Within r²SCAN+rVV10, Pm-3m ScPt(110) on Fm-3m Rb2Se(110) (remark: this method failed a lab check: work of separation) is found to have a work of separation W$_{sep}$ of 0.77 J/m2.
Within r²SCAN+rVV10, hexagonal AlB$_{2}$(10-12) on a chalcopyrite MgGeAs$_{2}$(101) substrate (remark: this method failed a lab check: work of separation) is found to have a work of separation W$_{sep}$ of 1.51 J/m2.
rhombohedral RbHoO$_{2}$(10-14) on a cubic GaSb(110) substrate was studied in r²SCAN+rVV10, where its work of separation W$_{sep}$ equals 0.50 J/m2, its smallest cross-interface atomic separation equals 1.87 Å and its interfacial dipole energy equals -2.21 eV.
Within r²SCAN+rVV10, Pt(001) on a Ti-terminated tetragonal perovskite-structured PbTiO$_{3}$(100) substrate (remark: this method failed a lab check: a work of adhesion's change between two substrates) is found to have a work of separation W$_{sep}$ of 1.37 J/m2, a W$_{adh}$ (upper limit 2 × metal surface energy) of 1.37 J/m2 and a contact angle θ of 117 degrees.